Simulation summary

With r²SCAN, we obtain for Hf2 Li1 N3 (Cmcm) a m*_DOS,e of 1.047 m_0, a minimum directional electron effective mass of 0.23 m_0, an interband spacing to the next-higher band at the electron band edge of 1.74 eV, a valence-band DOS effective mass of 2.22 m_0, a smallest principal effective mass of holes of 0.178 m_0 and an energy separation between the highest and second-highest valence bands at the VBM k-point of 0.83 eV. With r²SCAN, we obtain for InOI (Pmmn) a m*_DOS,e of 0.23 m_0, a minimum directional electron effective mass of 0.20 m_0, a maximum directional electron effective mass of 0.29 m_0, an interband spacing to the next-higher band at the electron band edge of 2.23 eV, a valence-band DOS effective mass of 3.55 m_0 and a smallest principal effective mass of holes of 0.39 m_0. With r²SCAN, we obtain for chalcopyrite BeSiP2 a m*_DOS,e of 1.11 m_0, a minimum directional electron effective mass of 0.32 m_0, a maximum directional electron effective mass of 0.39 m_0, an interband spacing to the next-higher band at the electron band edge of 0.76 eV, a valence-band DOS effective mass of 1.44 m_0 and a smallest principal effective mass of holes of 0.43 m_0. With r²SCAN, we obtain for Cr2 Ni1 S2 Se2 (C2/m) a m*_DOS,e of 1.29 m_0, a minimum directional electron effective mass of 0.96 m_0, a maximum directional electron effective mass of 2.47 m_0, an interband spacing to the next-higher band at the electron band edge of 0.38 eV, a valence-band DOS effective mass of 0.97 m_0 and a smallest principal effective mass of holes of 0.61 m_0. Calculations on NaBiS2 (Fd-3m) with r²SCAN yield a m*_DOS,e of 1.73 m_0, a minimum directional electron effective mass of 0.36 m_0, a maximum directional electron effective mass of 0.36 m_0, an interband spacing to the next-higher band at the electron band edge of 0.86 eV, a valence-band DOS effective mass of 11.67 m_0 and a smallest principal effective mass of holes of 1.80 m_0. Calculations on bismuth zinc titanate (I4mm) with r²SCAN yield a m*_DOS,e of 0.36 m_0, a minimum directional electron effective mass of 0.34 m_0, a maximum directional electron effective mass of 0.42 m_0, an interband spacing to the next-higher band at the electron band edge of 0.57 eV, a valence-band DOS effective mass of 3.98 m_0 and a smallest principal effective mass of holes of 1.46 m_0. Calculations on Cl1 I2 In3 (Cmcm) with r2SCAN+rVV10 yield a m*_DOS,e of 0.36 m_0, a minimum directional electron effective mass of 0.27 m_0, a maximum directional electron effective mass of 0.38 m_0, an interband spacing to the next-higher band at the electron band edge of 0.49 eV, a valence-band DOS effective mass of 0.60 m_0 and a smallest principal effective mass of holes of 0.15 m_0. With r2SCAN+rVV10, we obtain for RbY2CuSe4 (Cmcm) a m*_DOS,e of 0.89 m_0, a minimum directional electron effective mass of 0.30 m_0, a maximum directional electron effective mass of 2.26 m_0, an interband spacing to the next-higher band at the electron band edge of 0.17 eV, a valence-band DOS effective mass of 0.89 m_0 and a smallest principal effective mass of holes of 0.35 m_0. With r²SCAN, we obtain for kyawthuite (bismuth antimonate) a m*_DOS,e of 1.38 m_0, a minimum directional electron effective mass of 0.45 m_0, a maximum directional electron effective mass of 4.30 m_0, an interband spacing to the next-higher band at the electron band edge of 0.80 eV, a valence-band DOS effective mass of 4.08 m_0 and a smallest principal effective mass of holes of 1.26 m_0. Calculations on Al2 Mg1 Te4 (R-3m) with r²SCAN yield a m*_DOS,e of 0.31 m_0, a minimum directional electron effective mass of 0.19 m_0, a maximum directional electron effective mass of 0.40 m_0, an interband spacing to the next-higher band at the electron band edge of 0.52 eV, a valence-band DOS effective mass of 5.70 m_0 and a smallest principal effective mass of holes of 1.15 m_0. With r²SCAN, we obtain for LiAgY2S4 (R-3m) a m*_DOS,e of 2.137 m_0, a minimum directional electron effective mass of 0.636 m_0, a maximum directional electron effective mass of 2.203 m_0, an interband spacing to the next-higher band at the electron band edge of 0.41 eV, a valence-band DOS effective mass of 4.307 m_0 and a smallest principal effective mass of holes of 0.62 m_0. With r²SCAN, we obtain for In1 O6 Pb2 Sb1 (R3) a m*_DOS,e of 0.60 m_0, a minimum directional electron effective mass of 0.46 m_0, a maximum directional electron effective mass of 0.68 m_0, an interband spacing to the next-higher band at the electron band edge of 4.25 eV, a valence-band DOS effective mass of 6.27 m_0 and a smallest principal effective mass of holes of 1.40 m_0.